Computed values

According to r2SCAN+rVV10 with HSE06 band edges, monoclinic Pd5B2 (100)/α-CdP2 (100) (remark: this method failed a lab check: a barrier's change between two metals on one substrate) has an n-type Schottky barrier height of 1.38 eV and a p-type Schottky barrier height of 0.74 eV.